Within rVV10, a neutral I vacancy (site 2 of 2) in I [Cmcm] (32-atom cell, from the pure elements) (remark: doubtful: it relaxed to a cell whose proportions differ from the given one's by over 8%) is found to have an energy of formation of 0.9 eV.
Within r2SCAN+D3(BJ)-ATM+SOC, a neutral Cu interstitial defect in monoclinic B6P5Sb [Cm, monoclinic] (relative to the pure elements, supercell of 48 atoms) (remark: doubtful: it includes the strain energy of another functional's geometry) is found to have an energy of formation of 4.1 eV.
A neutral F interstitial in Cd3Hg2ZnTe6 [P1] (36-atom cell, from the pure elements) was studied in optB88-vdW (remark: doubtful: it includes the strain energy of another functional's geometry), where its energy of formation equals -2.5 eV.
Within SevenNet-l3i5 (machine-learned potential), a neutral missing Te atom (4-fold site) in rhombohedral Ru3Te8 [R-3, rhombohedral] (Ru-rich environment, 33 atoms per supercell) is found to have an energy of formation of 1.7 eV.
Within PBEsol, a neutral missing Ag atom in tetragonal ZrPd2Ag [P4/mmm, tetragonal] (relative to the pure elements, supercell of 32 atoms) is found to have an energy of formation of 1.1 eV.
A neutral W interstitial in Ba2La2ZnW2O12 [R-3] (38-atom cell, from the pure elements) was studied in HSE06 (remark: doubtful: it includes the strain energy of another functional's geometry), where its energy of formation equals 5.4 eV.
A neutral vanadium-on-Cu antisite in cubic V6RhCu [Pm-3, cubic] (relative to the pure elements, supercell of 32 atoms) was studied in r²SCAN, where its energy of formation equals -0.5 eV.
A neutral missing Nb atom in tetragonal SrNbO3 (relative to the pure elements, supercell of 30 atoms) was studied in optB88-vdW (remark: doubtful: it includes the strain energy of another functional's geometry), where its energy of formation equals 3.2 eV.
Within r²SCAN, a neutral Pt vacancy in TiPtAl [P63/mmc] (36-atom cell, from the pure elements) is found to have an energy of formation of 3.3 eV.
Within PBEsol, a neutral missing U atom (site 1 of 2) in rhombohedral Ca3UO6 [R-3, rhombohedral] (relative to the pure elements, supercell of 40 atoms) is found to have an energy of formation of 21.0 eV.
A neutral As vacancy (site 3 of 7) in Ga4Al4As7Sb [Cm] (32-atom cell, from the pure elements) was studied in PBEsol, where its energy of formation equals 3.5 eV.
Within LDA, a neutral N self-interstitial in orthorhombic InAlN2 [Pmn2_1, orthorhombic] (relative to the pure elements, supercell of 32 atoms) (remark: doubtful: it includes the strain energy of another functional's geometry) is found to have an energy of formation of 3.3 eV.
A neutral missing Rh atom (site 1 of 2) in hexagonal VWRh6 [P-6m2, hexagonal] (relative to the pure elements, supercell of 24 atoms) was studied in HSE06 (remark: doubtful: it includes the strain energy of another functional's geometry), where its energy of formation equals 2.9 eV.
A neutral N interstitial defect in tetragonal CaAg2Ga2 [P4/nmm, tetragonal] (relative to the pure elements, supercell of 30 atoms) was studied in SOGGA (remark: doubtful: it includes the strain energy of another functional's geometry), where its energy of formation equals 0.3 eV.
A neutral Ti-on-Pt antisite in Ti3Pt2NiSi3 [Imm2] (36-atom cell, from the pure elements) was studied in vdW-DF-C09 (remark: doubtful: it includes the strain energy of another functional's geometry), where its energy of formation equals 4.9 eV.
A neutral missing Sb atom in orthorhombic Sc4SbTe3 [Cmmm, orthorhombic] (relative to the pure elements, supercell of 32 atoms) was studied in PET-OMat-S (machine-learned potential), where its energy of formation equals 2.5 eV.
Within MACE-MPA-0 (machine-learned potential), a neutral missing Mg atom in monoclinic Li2MgIrO4 [P2/m, monoclinic] (relative to the pure elements, supercell of 32 atoms) is found to have an energy of formation of 5.1 eV.
A neutral O interstitial defect in tetragonal ZnAl [P4/nmm, tetragonal] (Al-rich environment, 32 atoms per supercell) was studied in r2SCAN+rVV10 (remark: doubtful), where its energy of formation equals -3.7 eV.
Within MACE-MPA-0 (machine-learned potential), a neutral Se vacancy (site 3 of 5) in Be2Zn3Se5 [R3m] (40-atom cell, from the pure elements) is found to have an energy of formation of 3.5 eV.
Within LDA, a neutral Ge-on-Co antisite in La5Co2Ge [Fmmm] (32-atom cell, from the pure elements) (remark: doubtful: it includes the strain energy of another functional's geometry) is found to have an energy of formation of -2.0 eV.
A neutral Al-on-Cu antisite in trigonal AgCuAl4 [P3m1, trigonal] (relative to the pure elements, supercell of 24 atoms) was studied in PBEsol (remark: doubtful), where its energy of formation equals -0.3 eV.
A neutral Ar interstitial defect in trigonal RbGeO6I [P312, trigonal] (relative to the pure elements, supercell of 27 atoms) was studied in r2SCAN+SOC, where its energy of formation equals 1.1 eV.
Within optB86b-vdW, a neutral Ge-on-Pd antisite (next to 4 Ge, 4 Ni, 4 Pd and 1 Si) in tetragonal Pd2Ni2GeSi [P4mm, tetragonal] (relative to the pure elements, supercell of 24 atoms) (remark: doubtful: it includes the strain energy of another functional's geometry) is found to have an energy of formation of 2.7 eV.
A neutral O self-interstitial in trigonal PbPoMnO6 [P312, trigonal] (relative to the pure elements, supercell of 27 atoms) was studied in HSE06 (remark: doubtful: it includes the strain energy of another functional's geometry), where its energy of formation equals 3.4 eV.
Within N12, a neutral missing N atom (next to 2 Ge and 2 Si) in orthorhombic SnGe2Si3N8 [Imm2, orthorhombic] (relative to the pure elements, supercell of 28 atoms) (remark: doubtful: it includes the strain energy of another functional's geometry) is found to have an energy of formation of 3.7 eV.
Within HSE06, a neutral Mg self-interstitial in trigonal CaMg6Y2 [P-31m, trigonal] (relative to the pure elements, supercell of 54 atoms) (remark: doubtful: it includes the strain energy of another functional's geometry) is found to have an energy of formation of 0.5 eV.
A neutral H interstitial defect in trigonal Y3AgIn5 [P31m, trigonal] (relative to the pure elements, supercell of 27 atoms) was studied in TM (remark: doubtful: it includes the strain energy of another functional's geometry), where its energy of formation equals -0.1 eV.
Within optB88-vdW, a neutral W-on-Mo antisite (site 2 of 2) in monoclinic TaWMo2S8 [Pm, monoclinic] (relative to the pure elements, supercell of 24 atoms) (remark: doubtful: it includes the strain energy of another functional's geometry) is found to have an energy of formation of 0.1 eV.
Within r²SCAN, a neutral Ti-on-Au antisite in tetragonal TiPtAu [I4mm, tetragonal] (relative to the pure elements, supercell of 27 atoms) is found to have an energy of formation of 1.0 eV.
A neutral Cu interstitial defect in rhombohedral RbYTl2Cl6 [R3, rhombohedral] (relative to the pure elements, supercell of 30 atoms) was studied in HSE06 (remark: doubtful: it includes the strain energy of another functional's geometry), where its energy of formation equals 2.5 eV.
A neutral missing Mo atom (next to 7 Ta and 1 W) in orthorhombic Ta5WMo6 [Immm, orthorhombic] (relative to the pure elements, supercell of 24 atoms) was studied in r²SCAN, where its energy of formation equals 3.8 eV.
A neutral missing B atom in hexagonal MnB2 [P6/mmm, hexagonal] (Mn-rich environment, 24 atoms per supercell) was studied in PBEsol, where its energy of formation equals 0.1 eV.